DFT results

* decomposition of surface-bound CH3CH2I to surface-bound CH3CHI and H on Rh(111) with 9.9 coadsorbed F atoms per nm², surface cell area 1.01 nm²: RPBE//rev-vdW-DF2 activation energy from the adsorbed reactant 1.26 eV
* ring opening of adsorbed cyclo[CCCHCHCHCH] to CCHCHCHCHC* on Ir(100): rev-vdW-DF2 (remark: this method missed its lab check) activation energy from the adsorbed reactant 1.70 eV
* the reaction cyclo[CCCH2CHCHCHCHCH2]* → cyclo[CCCH2CHCHCHCHCH]* + H* on Al/Cu-terminated θ-CuAl2(101): RPBE//rev-vdW-DF2 activation energy from the adsorbed reactant 1.09 eV
* HCOOH* dissociating into HCOO* and H* on Mo (110) precovered with 1.1 methylbenzene per square nanometre, surface cell area 1.75 nm²: rev-vdW-DF2 (remark: this method missed its lab check on clean surfaces' barriers) activation energy from the adsorbed reactant 0.54 eV, transition-state energy relative to the separately adsorbed products 1.75 eV
* reaction CH3CH(CH3)OH* → CH3C(CH3)OH* + H* on Ru(0001) precovered with 1.3 DMPD per nm², 1.59 nm² cell, dmpd: 2,4-dimethylpentadienyl: rev-vdW-DF2 (remark: this method missed its lab check on clean surfaces' barriers) activation energy from the adsorbed reactant 0.82 eV